[r2SCAN+rVV10 with HSE06 band edges] cubic zirconia(110)/indium arsenide (110) junction, fit 2: valence-band edge of ZrO2 above that of InAs = -3.17 eV, conduction-band edge of ZrO2 above that of InAs = 1.53 eV
[r2SCAN+rVV10 with HSE06 band edges] magnesium cyanamide (01-12)/potassium chloride (100) junction: valence-band edge of MgCN2 above that of KCl = 1.54 eV, conduction-band edge of MgCN2 above that of KCl = -0.0277 eV
[r2SCAN+rVV10 with HSE06 band edges] titanium dioxide (112) [I41/amd]/SrMg2As2(0001) junction: valence-band edge of TiO2 above that of SrMg2As2 = -3.43 eV, conduction-band edge of TiO2 above that of SrMg2As2 = -1.69 eV
[r2SCAN+rVV10 with HSE06 band edges] AlInAs2(100) [zincblende (110)]/Na4OI2(001) junction: valence-band edge of AlInAs2 above that of Na4OI2 = 0.366 eV, conduction-band edge of AlInAs2 above that of Na4OI2 = -1.96 eV
[r2SCAN+rVV10 with HSE06 band edges] barium telluride (100)/rubidium bromide (100) junction: valence-band edge of BaTe above that of RbBr = 2.66 eV, conduction-band edge of BaTe above that of RbBr = -0.653 eV
[r2SCAN+rVV10 with HSE06 band edges] lead sulfide (100)/distrontium silicide (001) junction: valence-band edge of PbS above that of Sr2Si = -0.626 eV, conduction-band edge of PbS above that of Sr2Si = -0.974 eV
[r2SCAN+rVV10 with HSE06 band edges] Pm-3m SrTiO3(110) on F-43m AlAs(110): valence-band edge of SrTiO3 above that of AlAs = -3.18 eV, conduction-band edge of SrTiO3 above that of AlAs = -1.83 eV
[r2SCAN+rVV10 with HSE06 band edges] zinc orthostannate (100) [spinel (110)]/TmNiSb(110) junction (remark: 4f levels left out): valence-band edge of Zn2SnO4 above that of TmNiSb = -2.87 eV, conduction-band edge of Zn2SnO4 above that of TmNiSb = -0.441 eV
[r2SCAN+rVV10 with HSE06 band edges] cadmium telluride (110)/Ba2ZnN2(110) junction, fit 2: valence-band edge of CdTe above that of Ba2ZnN2 = -0.139 eV, conduction-band edge of CdTe above that of Ba2ZnN2 = -0.0317 eV
[r2SCAN+rVV10 with HSE06 band edges] KSmS2(10-14)/tetragonal barium titanate (210) junction (remark: 4f levels left out): valence-band edge of KSmS2 above that of BaTiO3 = 0.962 eV, conduction-band edge of KSmS2 above that of BaTiO3 = 0.769 eV
[r2SCAN+rVV10 with HSE06 band edges] magnesium cyanamide (01-12)/AgLaOS(001) junction, fit 2: valence-band edge of MgCN2 above that of AgLaOS = -1.37 eV, conduction-band edge of MgCN2 above that of AgLaOS = 1.26 eV
[r2SCAN+rVV10 with HSE06 band edges] yttrium platinum antimonide (110)/silver molybdate (110) junction: valence-band edge of YPtSb above that of Ag2MoO4 = 1.96 eV, conduction-band edge of YPtSb above that of Ag2MoO4 = -0.891 eV